{"compound": "dhcp cobalt", "method": "MACE-MPA-0 (machine-learned potential)", "lowest zone-centre optic mode frequency (negative when imaginary) [cm⁻¹]": 98.92}
{"compound": "HfZrTiN3", "space_group": "Imm2", "system": "-3% biaxial strain in the (001) plane", "method": "DFT-PBEsol", "D(E) averaged from about 0.2 eV below to about 0.2 eV above EF [states/eV per atom]": 0.366}
{"compound": "ZnGaAlO4", "space_group": "#160", "method": "DFT-PBEsol", "remark": "doubtful", "hole eff. mass (directional harmonic avg.) [m_e]": 1.210}
{"compound": "ThNi5", "space_group": "#191", "method": "DFT-PBEsol", "remark": "without LO-TO splitting", "top zone-centre optical mode [cm⁻¹]": 321}